{"compound": "WSSe", "space_group": "P-3m1", "system": "sheet, 3 layers", "method": "rev-vdW-DF2", "harmonic mean of the directional hole effective masses [mₑ]": 0.781}
{"compound": "CaTlScN2(11-20) slab", "space_group": "R3m, #160", "system": "6.8 Å thick", "method": "PBE", "remark": "doubtful: it includes the strain energy of another functional's geometry", "surface energy γ [J m⁻²]": 1.16}
{"compound": "SrPbHfTiO6", "space_group": "I-4, #82", "method": "WC", "remark": "doubtful: it includes the strain energy of another functional's geometry", "energy relative to the composition-weighted average of Sr2HfTiO6 and Pb2HfTiO6 in their I4/m forms [meV per atom]": -0.791}
{"compound": "Y2TaSbO8", "space_group": "P2, #3", "method": "r2SCAN", "remark": "doubtful: it includes the strain energy of another functional's geometry", "ΔHf [eV per atom]": -3.14}
{"compound": "CsRb4Ca2As3", "space_group": "I4/mmm, #139", "method": "PET-MAD-S 1.6+D3(BJ) (machine-learned potential)", "polycrystalline shear modulus in the Voigt-Reuss-Hill approximation [GPa]": 14.40, "Hill Young's modulus EH [GPa]": 35.64, "elastic modulus C11 [GPa]": 43.62, "elastic modulus C12 [GPa]": 16.45, "elastic modulus C13 [GPa]": 10.78, "elastic modulus C33 [GPa]": 40.88}
{"compound": "ordered SrTi0.5Zr0.5O3", "space_group": "P4/mcc, #124", "method": "PBEsol+U", "remark": "doubtful", "harmonic mean of the directional hole effective masses [mₑ]": 2.057}
{"compound": "hexagonal cadmium telluride(10-10) slab", "system": "8.1 Å thick", "method": "PBE", "valence band maximum below the vacuum level [eV]": 5.34, "experiment": "CdTe (F-43m): ionisation energy 5.8 eV"}
{"compound": "ordered Hf0.5Zr0.5O2", "space_group": "Cmmm, #65", "method": "WC", "remark": "doubtful: it includes the strain energy of another functional's geometry", "ΔHf [eV per atom]": -3.59}
{"compound": "Zn4ZrP2As2", "space_group": "P4/mmm, #123", "system": "Te_As center (4-fold site), Te doping level: 25%", "method": "PBEsol", "unit-cell edge length a [angstrom]": 3.978, "unit-cell parameter c [angstrom]": 11.24, "mean distance between the dopant and its 4 nearest neighbours [angstrom]": 2.813, "volumetric strain based on volume per atom [%]": 2.714}
{"compound": "TaMoSe2Te2", "space_group": "P3m1, #156", "method": "r2SCAN+rVV10", "DOS within ~0.4 eV of EF [states/eV per atom]": 0.390}
{"compound": "InBP2", "space_group": "R3m", "system": "(11-20) surface, 3.6 Å film", "method": "optB88-vdW", "calculated electronic band gap [eV]": 1.25}
{"compound": "wurtzite ZnS", "space_group": "P63mc", "system": "(11-20) surface, 5.8 Å film", "method": "PET-OMAD-S (machine-learned potential)", "surface energy γ [J m⁻²]": 0.49}